Crystal  Case  Theory  Remark  Activation barrier from the adsorbed reactant [eV]
reaction Rh(acac)(cod)* → Rh(acac)* + cod* on Rh(111) precovered with 5.1 H per nm²  1.57 nm² cell, acac: acetylacetonate, cod: 1,5-cyclooctadiene  r2SCAN+rVV10//rev-vdW-DF2  the same calculation in rev-vdW-DF2 missed its lab check on clean surfaces' barriers; only an estimate, as no saddle converged; the slab's lower magnetic state isn't used  2.22